- Ni₂Mo₂NbTi₇ in I4mm: r2SCAN+rVV10 volume 15.3 Å³ per atom
- Ga6N3P2As in Pm, neutral Ga vacancy (site 4 of 6), 24-atom cell, from the pure elements: PET-OMAD-S (machine-learned potential) formation energy 2.78 eV
- HgCsBrI₂ in P2₁/m: r2SCAN meta-GGA (remark: doubtful) hole mass (harmonic mean over directions) 1.276 m_e
- PtFr₂I₆, (111)-oriented slab, ~13 Å thick, indexed on the ordered crystal's axes, outermost Fr replaced by Cs: HSE06 hybrid DFT calculated band gap 1.57 eV
- ZnCu₄Zr in F4̄3m, neutral Zn vacancy defect, simulation box of 24 atoms: r2SCAN meta-GGA density of states within about 0.4 eV of the Fermi level 0.461 states/eV per atom
- In₂Bi₂Sb₂Se₉ in C2/m: HSE06+D3 volume 27.4 Å³ per atom
- Ni3Cu2Ga in P-3m1, (11-20) surface, 7.9 Å film: r2SCAN meta-GGA work function 4.87 eV
- Mo₉NbTa₂ in Immm: DFT (PBEsol) calculated band gap 0.00 eV
- Pb₅MgS₂Se₄ in P1̄, In replacing Pb (next to 6 Se), 1 out of 20: DFT (PBEsol) calculated widest gap near the Fermi level 0.406 eV, calculated gap between filled and empty levels 0.000 eV
- VW₃S₇Se in Pm, neutral S vacancy defect (site 1 of 7), simulation box of 24 atoms: TM density of states within about 0.4 eV of the Fermi level 0.259 states/eV per atom, spin polarisation near the Fermi level -9.84 %, net spin moment of the cell 1.242 μB, largest spin moment on one atom 0.655 μB
- HgB₂SnO₆ in R3̄, neutral B-on-Hg antisite, relative to the pure elements, supercell of 40 atoms: r2SCAN meta-GGA formation energy 0.14 eV
- Li4BaAs2 in R-3m: r2SCAN meta-GGA electron effective mass 0.44 electron masses